Simulation summary

compound  space group  system  functional  remark  E_form [eV/atom]
rhombohedral CsRbBr2Cl4  R-3m  1/1 superlattice  MS2  doubtful: it includes the strain energy of another functional's geometry  -1.21